| Crystal | Symmetry | Case | Theory | Calculated bandgap [eV] | measured |
|---|---|---|---|---|---|
| orthorhombic sodium tantalate | Pnma | -2% uniaxial strain along [001] | HSE06@PBE | 4.4 | unstrained NaTaO3 (perovskite, Pnma): band gap 4.0 eV (powder, solid-state synthesis at 850 °C) |